GAM gives Ga2AlAs2Bi (No. 156) a formation energy of 0.05 eV atom⁻¹.
vdW-DF-cx predicts that the strontium tungsten oxide Sr2W3O8 (No. 12) (-3.6% isotropic strain within the (010) plane) has a DOS near EF (about ±0.4 eV) of 0.121 states/eV per atom.
PET-OMat-S (machine-learned potential) predicts that Sc2Si3Ge (No. 6) has a minimum optical phonon frequency ω_min at the Γ point (imaginary modes negative) of 111.6 cm-1.
DFT (PBEsol) gives MgIn2ZnSn2 intermetallic (No. 72) a DOS near EF (about ±0.4 eV) of 0.388 states/eV per atom.
hybrid DFT (HSE06) gives CaAgTeF (No. 129) (under uniaxial strain of -1% in the [001] direction) an electron effective mass m* of 0.24 m_e.
SOGGA11 predicts that Co2IrNi intermetallic (No. 123) has an orbital magnetic moment of the most magnetic element of 0.098 Bohr magnetons.
rVV10 gives C4N5Te3 (P-1) a DOS near EF (about ±0.4 eV) of 0.205 states/eV per atom.
DFT-LDA predicts that the lead titanium oxide Pb2TiO4 (No. 139) (at a pressure of 9 GPa) has a calculated band-gap energy of 1.16 eV.
DFT (PBEsol) gives the yttrium rhodium gallium germanide YRh2GaGe (No. 129) a mean atomic volume of 17.2 Å³/atom.
DFT (PBEsol) predicts that TiMnCo4 intermetallic (No. 216) has a formation energy of -0.17 eV atom⁻¹.
rev-vdW-DF2 predicts that CuNCO (No. 11) (remark: doubtful: it relaxed to a cell whose proportions differ from the given one's by over 8%) has a mean atomic volume of 13.7 Å³/atom.
LAK predicts that B13P2 (No. 166) (remark: doubtful: it includes the strain energy of another functional's geometry) has a formation energy of 0.07 eV atom⁻¹. Measurements on it find a formation enthalpy of -167 kJ/mol (298 K).
PET-OMat-S (machine-learned potential) predicts that MgHg3Se3Te (No. 38) has a formation energy of -0.42 eV atom⁻¹.
r2SCAN+rVV10 predicts that ReTe2 (P63/mmc) has a mean atomic volume of 26.4 Å³/atom.
DFT (PBEsol) gives Ge3Si3C2 (No. 25) (under uniaxial strain of -3.6% in the [001] direction) a DOS near EF (about ±0.2 eV) of 0.050 states/eV per atom, an E(ε) − E(0) of 9.240 meV atom⁻¹ and a uniaxial stress (+ tensile, − compressive) of -5.051 GPa.
DFT (r2SCAN) predicts that BaAgIn6 (P4/mmm) has a mean atomic volume of 27.8 Å³/atom.